First-principles data

| formula | case | method | remark | dissociation energy at 0 K [eV] |
|---|---|---|---|---|
| gas-phase C2H3 fragmenting into CH2C and atomic hydrogen | parent molecule: vinyl radical | CCSD(T)//ωB97X-D3(BJ) | not checked against measurements | 3.34 |
| gas-phase WBr2 fragmenting into WBr and atomic bromine | - | B2GP-PLYP-D3(BJ)//ωB97X-D3(BJ) | not checked against measurements | 4.00 |
| gas-phase dissociation GeH3(NEtMe) → GeH3 + NEtMe | - | ωB97M-V//ωB97X-D3(BJ) | not checked against measurements | 2.94 |
| gas-phase CoHCl2 fragmenting into CoCl2 and atomic hydrogen | - | ωB97M-V//ωB97X-D3(BJ) | not checked against measurements | 1.08 |
| gas-phase MoCl3I fragmenting into MoCl3 and atomic iodine | - | ωB97M-V//ωB97X-D3(BJ) | not checked against measurements | 1.91 |
| gas-phase dissociation AlMe(OMe)2 → Al(OMe)2 + CH3 | - | r2SCAN-D4//ωB97X-D3(BJ) | not checked against measurements | 3.31 |
| gas-phase dissociation SiMe3(OMe) → SiMe3 + OCH3 | - | r2SCAN-D4//ωB97X-D3(BJ) | not checked against measurements | 4.70 |
| the gas-phase dissociation TeCl(NCO) → Te(NCO) + Cl | - | B2GP-PLYP-D3(BJ)//ωB97X-D3(BJ) | not checked against measurements | 2.48 |
| gas-phase dissociation ZrMeF2 → ZrF2 + CH3 | - | PBE0-D3(BJ)//ωB97X-D3(BJ) | not checked against measurements; a ground state's spin is unsure | 3.15 |
| gas-phase dissociation chd → C6H7 (SMILES [CH]1C=CC=CC1) + H | parent molecule: 1,3-cyclohexadiene | r2SCAN-D4//ωB97X-D3(BJ) | not checked against measurements | 2.86 |
| the gas-phase dissociation FeO(OH) → Fe(OH) + O | - | CCSD(T)//ωB97X-D3(BJ) | not checked against measurements; some of this molecule's thresholds have a large triples correction; a ground state's spin is unsure | 4.71 |
| gas-phase dissociation ZnMe(NEt2) → Zn(NEt2) + CH3 | - | PBE0-D3(BJ)//ωB97X-D3(BJ) | not checked against measurements | 3.19 |
| gas-phase TiCl(NH2)3 fragmenting into Ti(NH2)3 and atomic chlorine | - | r2SCAN-D4//ωB97X-D3(BJ) | not checked against measurements | 4.73 |
| the gas-phase dissociation SnH2(PH3) → SnH(PH3) + H | - | ωB97M-V//ωB97X-D3(BJ) | not checked against measurements | 2.69 |
| the gas-phase dissociation AlMe2(OiPr) → AlMe2 + OiPr | - | PBE0-D3(BJ)//ωB97X-D3(BJ) | not checked against measurements | 4.80 |
| the gas-phase dissociation TaHCl3 → TaCl3 + H | - | ωB97M-V//ωB97X-D3(BJ) | not checked against measurements; a ground state's spin is unsure; spin-contaminated | 2.79 |